Computed values

- dried amorphous SiO2, with strained, exposed Si and 1.4 free OH per nm², O atom (in C5HF6O2; bonded to C) of reacted hexafluoroacetylacetone (enol) (split into C5HF6O2 (on Si) and H (on O)), coverage 0.69 per nm²: HSE06 ΔSCF on r2SCAN+rVV10 geometries (remark: its lab check passed, but had no case like this; one small patch, and a learned potential made the glass; the surface is metastable, as it has a lower form; other products may be lower) O 1s binding energy (referenced to the vacuum level of the adsorbate-free surface, calibrated to one measured line) 537.92 eV, O 1s chemical shift referenced to the substrate's own O 1s line -0.24 eV